| Formula | Symmetry | System | Method | Remark | Result |
|---|---|---|---|---|---|
| In6SSe2Te6 | - | sheet | PBEsol | doubtful | work function Φ 5.20 eV |
| NaFeGe3O8 | #2 | - | r²SCAN | - | net magnetic moment μ 0.00 μ_B/atom |
| In2AlPAs2 | Cm | at 4 GPa | PBEsol | - | calculated band gap 0.76 eV |
| ordered PbS0.125Te0.875 | #47 | - | PBEsol | - | a 4.506 Å; unit-cell parameter b 9.017 Å; c 12.78 Å; ρ 8.262 g/cm^3; average nearest-neighbor distance ⟨dNN⟩ 3.143 Å |